DFT results

Crystal & Symmetry & Case & Functional & Remark & Result & experiment \\
\hline
ordered Sn0.5Ge0.5Se0.5Te0.5 & R3m & - & LDA & - & calculated E_g 0.35 eV & - \\
Rh6CuNiAl4 & I4/mmm & biaxially strained by -1.5% in the (100) plane & PBEsol & - & net spin moment 0.14 Bohr magnetons per atom & - \\
Mg6Ti2NbPb3 & C2/m & - & PBEsol & - & V/N 20.1 Å3/atom & - \\
barium metatantalate & C2/m & - & r2SCAN+D3(BJ)-ATM & - & formation energy from the elements -3.23 eV per atom & - \\
Ba3HfZrSnO9 & P3m1 & - & PBEsol & - & arithmetic mean of the Voigt and Reuss shear moduli 98.10 GPa; Young's modulus (Voigt–Reuss–Hill average) 244.9 GPa; C11 289.8 GPa; C12 95.21 GPa; C13 101.9 GPa & - \\
NbRuGe & P-6m2 & - & HSE06 & - & V/N 15.1 Å3/atom & - \\
ordered Si0.5Ge0.5O2 & P1 & biaxially strained by -0.5% in the (100) plane & MACE-MPA-0 (machine-learned potential) & - & strain energy per atom 0.188 meV per atom; mean biaxial stress (tension positive) -0.427 GPa & - \\
Mg3Nb2O8 & C2/m & -4.5% [001] uniaxial strain, lateral dimensions fixed & HISS & - & calculated smallest direct gap 7.068 eV; strain energy per atom 15.07 meV per atom; uniaxial stress σ (positive in tension) -9.416 GPa & - \\
ScCu4ZnAl2 & P4/mmm & - & PBEsol & - & bulk modulus B 121 GPa & - \\
Ag2S3Mo3O16 & C2 & - & r2SCAN & - & mass density 4.189 g/cm3; average distance from each atom to its closest neighbor 1.699 Å; a-axis lattice constant 10.10 Å; cell length b 11.71 Å; c-axis lattice parameter 7.295 Å; lattice parameter β (conventional cell) 128.2 ° & - \\
Fe5NiGa2 & I4/mmm & biaxially strained by -3% in the (100) plane & optB86b-vdW & - & average DOS within approximately ±0.2 eV of the Fermi level 0.783 states/eV per atom; spin polarization near E_F -35.08 %; maximum site-projected spin moment 2.312 μ_B & - \\
cadmium germanium diphosphide chalcopyrite & - & biaxially strained by -1% in the (001) plane & r2SCAN & - & lowest zone-center optical phonon frequency (negative if imaginary) 64.16 cm⁻¹ & - \\
MoB & I41/amd & - & r2SCAN & without LO-TO splitting & ω_max(Γ) 667 cm⁻¹ & - \\
calcium magnesium dioxide & Pmmn & biaxially strained by +2.4% in the (001) plane & BLYP & - & strain energy per atom 10.59 meV per atom; mean biaxial stress (tension positive) 5.860 GPa & - \\
Ba2SrSeO6 & Fm-3m & - & PET-OMAD-S (machine-learned potential) & - & lattice thermal conductivity at 300 K, averaged over x, y and z 2.726 W m⁻¹ K⁻¹; average lattice thermal conductivity of the isotopically pure crystal at 300 K 2.750 W m⁻¹ K⁻¹ & - \\
MoPt & Pmma & +2.4% shear strain between [010] and [001] & HSE06 & - & average DOS within approximately ±0.2 eV of the Fermi level 0.402 states/eV per atom; mean Fermi speed 5.764 10⁵ m/s; strain energy per atom 3.932 meV per atom; τ 3.486 GPa & - \\
Ba2SF2 & P-3m1 & lattice fixed to that of Sr2SF2 & r2SCAN & - & calculated E_g 3.72 eV & - \\
Sr4PbSe5 & I4/m & - & LDA & - & formation energy from the elements -1.80 eV per atom & - \\
yttrium indate & Pnma & - & r2SCAN & - & static relative permittivity 35.3 & YInO3 (hexagonal, P63cm): static permittivity 10 (298 K, impedance analysis) \\
SnPAsO6 & P312 & - & PBEsol & - & CBM effective mass 0.40 m_0 & - \\
CaSc2ZrO6 & R3 & +2.4% shear, axes [11-20] and [0001] & r2SCAN & - & static relative permittivity 17.6 & - \\
ordered Hf0.5Zr0.5O2 & Pc & +1% biaxial strain in (001), no Poisson relaxation & r2SCAN & - & calculated E_g 4.39 eV & - \\
Li2YO6I & R-3 & P = 8 GPa & r2SCAN & - & relative volume change -5.927 % & - \\
zirconium disulphide & R-3m & biaxially strained by -1% in the (0001) plane & HSE06+D3(BJ) & - & calculated smallest direct gap 2.487 eV & - \\